DFT results

## Zr2TiSnS8 (C2/c)
DFT (LDA) results
remark: doubtful: it includes the strain energy of another functional's geometry
energy relative to the C2/m order with 67% unlike pairs: -2.995 meV/atom

## VTaNbC3 (Cm)
AM05 results
remark: doubtful: it includes the strain energy of another functional's geometry
energy relative to the C2/m order with 67% unlike pairs: 0.091 meV/atom